First-principles data

With PBEsol on rescaled r2SCAN geometries, we obtain for interstitial I diffusion in titanium disilicide [Cmcm, orthorhombic] (at rest I takes a site of Si and pushes that atom out) (remark: not checked against measurements; the lowest interstitial has a host atom off its site, which may take a high barrier to reach; the small cell strains the interstitial, raising its energy; the small cell strains the saddle, raising its energy; a lower path may have been missed; reaching this path from the most stable site may cost more) an Em in the (010) plane (w/o ZPE) of 2.34 eV and an Em in the (010) plane (incl. r2SCAN ZPE) of 2.33 eV.